Computed values

BHSe [C2/m]
functional: r²SCAN+rVV10
mean Bader basin volume (B): 5.4 Å³
mean Bader basin volume (H): 10.6 Å³
mean Bader basin volume (Se): 28.1 Å³

Pd14GaSn [P4/mmm]
functional: r2SCAN
mean Bader basin volume (Pd): 15.4 Å³
mean Bader basin volume (Ga): 11.9 Å³
mean Bader basin volume (Sn): 14.5 Å³

RuCoVMg [F-43m]
functional: r2SCAN
energy of formation: -0.10 eV/atom

Ti4C2SbSe [P-6m2]
functional: r2SCAN
remark: metallic, and in good metals electrons carry most of the heat
bulk over shear modulus: 1.81
longitudinal sound speed: 6.71 km/s
transverse sound speed: 3.78 km/s
mean sound speed: 4.21 km/s
Debye temperature: 518 K
minimum lattice thermal conductivity: 1.4 W/(m K)

Sn4Fe4Zr3 [Pnma], 119Sn Mössbauer effect
functional: r2SCAN
mean isomer shift against CaSnO3 or SnO2: 1.62 mm/s

Ag2PdSnF8 [P-1]
functional: r²SCAN shifted to the HSE06 gap
refractive index at long wavelengths: 1.67
electronic permittivity: 2.80
refractive index at 589 nm: 1.73
birefringence at long wavelengths: 0.214
birefringence at 589 nm: 0.289
Abbe number: 13

NiY2S [Cmcm]
functional: r2SCAN
bulk modulus: 87 GPa

Al2GaPdRh2Hf3 [Amm2]
functional: r2SCAN
reflectance (450 nm): 52 %
reflectance (550 nm): 52 %
reflectance (633 nm): 54 %
reflectance (650 nm): 53 %

AlZnZr4 [I422]
functional: r2SCAN
width of hyperbolic range: 0.00 eV
mean interband ε2 from 800 to 2500 nm: 53

Y3PdAl3Ge2 [P-62m]
functional: r2SCAN
field gradient Vzz (Y): -0.92 ×10²¹ V/m²
field gradient's asymmetry (Y): 0.55
field gradient Vzz (Pd): -0.33 ×10²¹ V/m²
field gradient's asymmetry (Pd): 0.00
quadrupole coupling size (Pd): 5.26 MHz
highest NQR line (Pd): 1.58 MHz

FePdSbO6 [P-31c]
functional: r²SCAN+U
elastic constant (C11): 362 GPa
elastic constant (C12): 148 GPa
elastic constant (C13): 132 GPa
elastic constant (C33): 218 GPa
elastic constant (C44): 103 GPa
elastic constant (C15): -19.2 GPa

GaBaF5 [P2_12_12_1]
functional: r2SCAN
elastic constant (C11): 50.9 GPa
elastic constant (C12): 37.4 GPa
elastic constant (C13): 22.3 GPa
elastic constant (C22): 79.4 GPa
elastic constant (C23): 36.1 GPa
elastic constant (C33): 125 GPa

NaBiCl4 [C2/c]
functional: r²SCAN+rVV10
electron density of states mass: 4.4 m_e
effective density of conduction states at 300 K: 2.3e+20 per cm³
distance to the next conduction band: 0.04 eV
hole mass: 4.1 m_e
hole density of states mass: 6.6 m_e
effective density of valence states at 300 K: 4.3e+20 per cm³

Sr2AuIn2 [C2/m]
functional: r2SCAN
electrons per atom (filled shells, Au 5d): 9.7
band centre from the Fermi level (filled shells, Au 5d): -4.59 eV
electrons per atom (filled shells, In 5s): 1.5
band centre from the Fermi level (filled shells, In 5s): -5.32 eV
electrons per atom (filled shells, In 5p): 2.8
band centre from the Fermi level (filled shells, In 5p): -1.70 eV

In2LiNaCl4 [P1]
functional: r²SCAN+rVV10 shifted to the HSE06 gap
refractive index at 589 nm (at 50° from c): 2.11
refractive index at 589 nm (at 48° from a): 2.17
refractive index at 589 nm (at 8° from b): 2.78

C10H9CuN2O8 [P-1]
functional: r²SCAN+rVV10
volume: 9.0 Å³/atom

Cu3Rh2La [P6/mmm]
functional: r2SCAN
electrons per atom (filled shells, Cu 3d): 9.7
band centre from the Fermi level (filled shells, Cu 3d): -2.84 eV

Cu2Bi2O2TeSe [P4mm]
functional: r2SCAN
gap slope with pressure: 54.2 meV/GPa
calculated gap slope with log volume: -4.25 eV
calculated least direct gap slope with log volume: -4.71 eV
hydrostatic bulk modulus: 78.4 GPa

SnCoTb [Pnma]
functional: r2SCAN
sizes of spin moments without 4f moments (with spin-orbit coupling, Co): 1.64 μB

MnZnCa2O5 [Cmc2_1]
functional: r²SCAN+U
magnetisation: 0.33 T

PdCuTe3 [P2_1/m]
functional: r²SCAN+rVV10
width of hyperbolic range: 0.00 eV
mean interband ε2 from 800 to 2500 nm: 48

NaAgCl3 [R-3c]
functional: r2SCAN
absorption of a small sphere in water (400 to 700 nm): 21 μm²/μm³
absorption of a small sphere in water (700 to 1350 nm): 31 μm²/μm³

InZn2Cu [P2_1/m]
functional: r2SCAN
electrons per atom (filled shells, Cu 3d): 9.8
band centre from the Fermi level (filled shells, Cu 3d): -3.75 eV
electrons per atom (filled shells, Zn 3d): 10
band centre from the Fermi level (filled shells, Zn 3d): -7.76 eV
electrons per atom (filled shells, In 5s): 1.5
band centre from the Fermi level (filled shells, In 5s): -5.84 eV

V5Sb [Cmmm]
functional: r2SCAN
reflectance (450 nm): 56 %
reflectance (550 nm): 51 %
reflectance (633 nm): 51 %
reflectance (650 nm): 52 %